DFT results

Formula, Space group, System, Functional, Volume [Å³/atom]
Ba2HgO3, R-3m, -, r2SCAN, 22.7
MgZnO2, Cmmm, +1% biaxial strain in the (001) plane, r2SCAN, 12.5
V3Mo, P4/mmm, -, HSE06, 13.6
La₂ScAg, No. 99, -, PET-OMat-S (machine-learned potential), 28.5